Compound & Symmetry & Case & Functional & Remark & Result & measured \\
\hline
Hf5TaC2 & P3m1 & - & rMS-RPBEl & - & average DOS within approximately ±0.4 eV of the Fermi level 0.752 states/eV per atom & - \\
CoGe & Pnma & (100) surface, 10.7 Å film & DFT (r2SCAN) & doubtful: the reference from which the result counts may be unsound & surface energy γ 1.87 J m⁻² & - \\
Ta2Se3 (010) surface & #11 & 8.4 Å thick film & DFT (r2SCAN) & - & surface energy γ 0.89 J m⁻² & - \\
Ba2FeNbO6 & Fm-3m & neutral Fe vacancy, 40-atom cell & MVS & not the ground state & total spin moment per cell 14.07 μ_B; max. atomic spin moment ms 3.812 μ_B & - \\
MoCoP & #62 & point defect V_{Co}^{×}, 24 atoms per supercell & PBEsol+DMFT & - & largest lasting magnetic moment of any d shell in the paramagnetic regime 0.208 μ_B; largest unscreened (instantaneous) d-shell local moment 1.766 μ_B & - \\
Ga6N3P2As & #6 & point defect V_{Ga}^{×} (site 4 of 6), 24 atoms per supercell & r2SCAN+D3(BJ) & - & average DOS within approximately ±0.4 eV of the Fermi level 0.142 states/eV per atom & - \\
BaLa2O2 & I4/mmm & (101) surface, 12.2 Å film & DFT (PBEsol) & - & WF 2.30 eV & - \\
BaCrO4 & I41/amd & - & DFT (PBEsol) & - & shear modulus (VRH average) 14.10 GPa; Hill-averaged Young's modulus 38.82 GPa; Poisson's ratio νH in the Hill approximation 0.377; polycrystalline longitudinal sound velocity 4.221 km/s; polycrystalline shear wave velocity 1.875 km/s; Debye characteristic temperature from elastic data 242.7 K & - \\
La2FeCoSn2N2 & #115 & - & DFT (r2SCAN) & - & net spin moment 0.47 μB/atom & - \\
Ta2RuNiSi2 & #160 & point defect V_{Ta}^{×} (next to 1 Ni and 3 Ru), 24 atoms per supercell & DD-RSH-CAM & - & calculated gap between the highest occupied and lowest unoccupied levels 0.532 eV; total spin moment per cell 1 μ_B; max. atomic spin moment ms 1.041 μ_B & - \\
GaB2 & P6/mmm & - & DFT (r2SCAN) & - & volume 9.4 Å³ per atom & - \\
PtS & #84 & point defect B_{Pt} (site 1 of 3), on 1 of 16 sublattice sites & DSH & - & calculated largest gap near EF 0.611 eV; calculated gap between the highest occupied and lowest unoccupied levels 0.213 eV; total spin moment per cell 1 μ_B; max. atomic spin moment ms 0.380 μ_B & PtS (tetragonal, B17, P42/mmc): band gap = 0.64 eV (polycrystal, thermal gap, p-type) \\